According to r²SCAN with a full core hole, an O atom (of a hydroxyl; neighbours Zn at 2.07 Å (which has 4 O), In at 2.16 Å (5 O), In at 2.20 Å (6 O); H at 0.966 Å; 0.97 Å from the defect) at interstitial H (charge +1; as a hydroxyl; nearest metals Zn at 2.5 Å, Zn at 2.6 Å, In at 2.6 Å, In at 2.6 Å and Zn at 2.8 Å) in non-crystalline In-Zn oxide of metal composition In:Zn = 1:2 (remark: such values missed their lab check; a learned potential made the glass) has a shift of the onset of the O K-edge absorption (relative to the same atom without the defect) of 1.11 eV and a shift of the centroid of the O K-edge absorption (relative to the same atom without the defect) of 0.94 eV.

At the r²SCAN with half a core hole level, the O atom (of those within 4 Å) whose 1s level changes most at an O vacancy (charge +2) in non-crystalline In-Ga oxide of metal composition In:Ga = 1:2 (remark: such values missed their lab check; a learned potential made the glass; some sites include a lasting rearrangement of the glass) shows a shift of the onset of the O K-edge absorption (relative to the same atom without the defect, highest of 37 sites) of 0.81 eV, a scatter (1σ) of the shift of the onset of the O K-edge absorption (over 37 sites) of 0.52 eV, a shift of the onset of the O K-edge absorption (relative to the same atom without the defect, mean over the 8 sites where it's bonded to 3 Ga) of 0.24 eV, a shift of the onset of the O K-edge absorption (relative to the same atom without the defect, mean over the 5 sites where it's bonded to 2 In and 1 Ga) of -0.35 eV, a shift of the onset of the O K-edge absorption (relative to the same atom without the defect, mean over the 6 sites where it's bonded to 2 In and 2 Ga) of 0.14 eV and a shift of the onset of the O K-edge absorption (relative to the same atom without the defect, mean over the 16 sites where it's bonded to 1 In and 2 Ga) of -0.03 eV.